Calculated properties

At the DFT (LDA) level, YSi2 (P6/mmm) (+2% biaxial strain in the (0001) plane) shows a lowest zone-center optical phonon frequency (negative if imaginary) of 142.6 1/cm.
According to MACE-MPA-0 (machine-learned potential), iron digermanide (P4/mmm) has a lowest zone-center optical phonon frequency (negative if imaginary) of 111.5 1/cm.
At the Tersoff (force field) level, GeSi3 (P3m1) (-3% equibiaxial strain in (0001)) shows a lowest zone-center optical phonon frequency (negative if imaginary) of 151.3 1/cm.
At the PET-MAD-S 1.6 (machine-learned potential) level, Al2PAs (R3m) (-2.4% equibiaxial strain in (0001)) shows a lowest zone-center optical phonon frequency (negative if imaginary) of 89.08 1/cm.
At the CHGNet 0.3.0 (machine-learned potential) level, Al2NP (R3m) (+1.5% equibiaxial strain in (0001), other strain components zero) (remark: doubtful: it relaxed to a cell whose proportions differ from the given one's by over 8%) shows a lowest zone-center optical phonon frequency (negative if imaginary) of 120.7 1/cm.
According to PET-OMat-S (machine-learned potential), Pd3CoB4 (Pm) has a lowest zone-center optical phonon frequency (negative if imaginary) of 95.34 1/cm.
According to DFT (PBE), MgZnSe2 (P3m1) has a lowest zone-center optical phonon frequency (negative if imaginary) of 49.16 1/cm.
According to MACE-MPA-0 (machine-learned potential), Ba2HgIn2O6 (R-3m) has a lowest zone-center optical phonon frequency (negative if imaginary) of -138.4 1/cm.
At the SevenNet-0 (machine-learned potential) level, MgZnGa4N4F4 (F-43m) shows a lowest zone-center optical phonon frequency (negative if imaginary) of 40.85 1/cm.
At the PET-OMat-S (machine-learned potential) level, HfCo2 (Fd-3m) shows a lowest zone-center optical phonon frequency (negative if imaginary) of 114.5 1/cm.
At the MACE-MPA-0+D3(BJ) (machine-learned potential) level, KLaRu2O6 (Amm2) (+1.5% equibiaxial strain in (001)) shows a lowest zone-center optical phonon frequency (negative if imaginary) of 91.09 1/cm.
At the SevenNet-0 (machine-learned potential) level, LaYAl2O6 (P-3m1) shows a lowest zone-center optical phonon frequency (negative if imaginary) of 98.05 1/cm.
At the DFT (PBEsol) level, wurtzite indium arsenide (P6_3mc) shows a lowest zone-center optical phonon frequency (negative if imaginary) of 36.09 1/cm.
According to SevenNet-l3i5 (machine-learned potential), ScZrVMn (Pmmm) (remark: not the ground state) has a lowest zone-center optical phonon frequency (negative if imaginary) of 72.22 1/cm.
According to MACE-MPA-0 (machine-learned potential), WNbO4 (P2_1/c) (remark: doubtful: it relaxed to a cell whose proportions differ from the given one's by over 8%) has a lowest zone-center optical phonon frequency (negative if imaginary) of -80.33 1/cm.
According to DFT (PBEsol), InGaAl2O6 (Cm) (-2% biaxial strain in the (010) plane) has a lowest zone-center optical phonon frequency (negative if imaginary) of 95.40 1/cm.